formula & space group & method & result \\
\hline
IrCoCa$_{2}$O$_{6}$ & P2$_{1}$/c, No. 14 & r2SCAN+U & unsigned on-site spin magnetic moment (Co, w/ SOC) 2.60 Bohr magnetons; unsigned on-site spin magnetic moment (Ir, w/ SOC) 1.02 Bohr magnetons \\
V$_{2}$PuHgO$_{8}$ & C2/m, No. 12 & r2SCAN+U & unsigned on-site spin magnetic moment (Pu, w/ SOC) 3.36 Bohr magnetons; total spin magnetic moment with spin-orbit coupling 3.83 μB per formula unit \\
TcTl$_{2}$Br$_{4}$Cl$_{2}$ & C2/m, No. 12 & r2SCAN+rVV10 & unsigned on-site spin magnetic moment (Tc, w/ SOC) 2.02 Bohr magnetons \\
LiNbO3-type LiOsO3 & R3c & r²SCAN & unsigned on-site spin magnetic moment (Os, w/ SOC) 0.97 Bohr magnetons \\
Ta$_{2}$MnSrN$_{4}$ & Cmcm, No. 63 & r²SCAN & unsigned on-site spin magnetic moment (Mn, w/ SOC) 2.60 Bohr magnetons \\
ZrUFrTe$_{5}$ & Pmma, No. 51 & r2SCAN+rVV10 & unsigned on-site spin magnetic moment (U, w/ SOC) 2.19 Bohr magnetons; total spin magnetic moment with spin-orbit coupling 2.22 μB per formula unit \\
monoclinic W$_{3}$Gd$_{2}$O$_{12}$ & - & r²SCAN & unsigned on-site spin magnetic moment (Gd, w/ SOC) 6.85 Bohr magnetons; total spin magnetic moment with spin-orbit coupling 13.95 μB per formula unit \\
Rb$_{2}$LiCmCl$_{6}$ & Fm$\bar{3}$m, No. 225 & r2SCAN+rVV10 & Cm spin moment magnitude (with SOC) 6.47 Bohr magnetons; total spin magnetic moment with spin-orbit coupling 6.83 μB per formula unit \\
BiNiF5 & C2/c & r2SCAN+U & unsigned on-site spin magnetic moment (Ni, w/ SOC) 1.74 Bohr magnetons \\
Cr$_{5}$WV$_{6}$ & Cmmm, No. 65 & r²SCAN & unsigned on-site spin magnetic moment (W, w/ SOC) 0.22 Bohr magnetons; total spin magnetic moment with spin-orbit coupling 3.13 μB per formula unit \\
Au$_{12}$Ag$_{3}$Ni & P4/mmm, No. 123 & r²SCAN & unsigned on-site spin magnetic moment (Ni, w/ SOC) 0.38 Bohr magnetons \\
PtRh$_{2}$Cr & P4/mmm, No. 123 & r²SCAN & unsigned on-site spin magnetic moment (Cr, w/ SOC) 2.96 Bohr magnetons \\
WCrBa$_{2}$O$_{6}$ & I4/mmm, No. 139 & r2SCAN+U & unsigned on-site spin magnetic moment (Cr, w/ SOC) 3.03 Bohr magnetons \\
NiAg$_{2}$I$_{4}$ & Fmm2, No. 42 & r2SCAN+U+rVV10 & unsigned on-site spin magnetic moment (Ni, w/ SOC) 1.56 Bohr magnetons \\
VPaCd$_{2}$O$_{6}$ & R3, No. 146 & r²SCAN & unsigned on-site spin magnetic moment (V, w/ SOC) 1.51 Bohr magnetons; total spin magnetic moment with spin-orbit coupling 2.00 μB per formula unit \\
Fe2Ti3Sb(PO4)6 & P1 & r2SCAN+U & unsigned on-site spin magnetic moment (Fe, w/ SOC) 3.53 Bohr magnetons; total spin magnetic moment with spin-orbit coupling 9.00 μB per formula unit \\
NpK$_{2}$F$_{8}$ & I4/mmm, No. 139 & r2SCAN+U & unsigned on-site spin magnetic moment (Np, w/ SOC) 0.86 Bohr magnetons; total spin magnetic moment with spin-orbit coupling 0.90 μB per formula unit \\
Yb₂Cu(BO₃)₂ & C2/m, No. 12 & r²SCAN & unsigned on-site spin magnetic moment (Yb, w/ SOC) 0.32 Bohr magnetons; total spin magnetic moment with spin-orbit coupling 0.75 μB per formula unit \\
PuRh2Au & P4/mmm & r²SCAN & unsigned on-site spin magnetic moment (Pu, w/ SOC) 3.98 Bohr magnetons; unsigned on-site spin magnetic moment (Rh, w/ SOC) 0.27 Bohr magnetons; total spin magnetic moment with spin-orbit coupling 3.67 μB per formula unit \\
Ra2GdPaO6 & Fm-3m & r²SCAN & unsigned on-site spin magnetic moment (Gd, w/ SOC) 6.81 Bohr magnetons; total spin magnetic moment with spin-orbit coupling 6.97 μB per formula unit \\
Sn$_{2}$UTl$_{3}$Se$_{6}$ & C2/m, No. 12 & r2SCAN+rVV10 & unsigned on-site spin magnetic moment (U, w/ SOC) 1.26 Bohr magnetons \\
Rb3Hg2NiF9 & P-3m1 & r2SCAN+U & unsigned on-site spin magnetic moment (Ni, w/ SOC) 1.73 Bohr magnetons \\
ThU4O10 & C2 & r2SCAN+U & unsigned on-site spin magnetic moment (U, w/ SOC) 1.61 Bohr magnetons; total spin magnetic moment with spin-orbit coupling 7.60 μB per formula unit \\
Cs2ReO2F4 & C2/m & r²SCAN & unsigned on-site spin magnetic moment (Re, w/ SOC) 0.42 Bohr magnetons; total spin magnetic moment with spin-orbit coupling 0.98 μB per formula unit \\
Ba3ZnW2O9 & C2 & r2SCAN+U & unsigned on-site spin magnetic moment (W, w/ SOC) 0.38 Bohr magnetons \\
Pt$_{5}$TiP & P4/mmm, No. 123 & r²SCAN & unsigned on-site spin magnetic moment (Ti, w/ SOC) 0.24 Bohr magnetons \\
K2PuO3 & C2/m & r2SCAN+U & unsigned on-site spin magnetic moment (Pu, w/ SOC) 3.45 Bohr magnetons; total spin magnetic moment with spin-orbit coupling 3.86 μB per formula unit \\
ZnRbFr$_{2}$F$_{6}$ & Fm$\bar{3}$m, No. 225 & r²SCAN & unsigned on-site spin magnetic moment (Zn, w/ SOC) 0.27 Bohr magnetons; total spin magnetic moment with spin-orbit coupling 1.00 μB per formula unit \\
NiTlF$_{6}$ & P$\bar{1}$, No. 2 & r2SCAN+U & unsigned on-site spin magnetic moment (Ni, w/ SOC) 0.94 Bohr magnetons; total spin magnetic moment with spin-orbit coupling 1.00 μB per formula unit \\
langasite-type Pb$_{3}$Mn$_{3}$TeO$_{14}$P$_{2}$ & - & r2SCAN+U & unsigned on-site spin magnetic moment (Mn, w/ SOC) 4.06 Bohr magnetons; total spin magnetic moment with spin-orbit coupling 5.00 μB per formula unit \\
Cu$_{2}$PtPd$_{9}$ & P4/mmm, No. 123 & r²SCAN & unsigned on-site spin magnetic moment (Pd, w/ SOC) 0.21 Bohr magnetons; unsigned on-site spin magnetic moment (Pt, w/ SOC) 0.25 Bohr magnetons; total spin magnetic moment with spin-orbit coupling 2.08 μB per formula unit \\
K3Sc2NpTe6 & C2/m & r2SCAN+rVV10 & unsigned on-site spin magnetic moment (Np, w/ SOC) 3.68 Bohr magnetons \\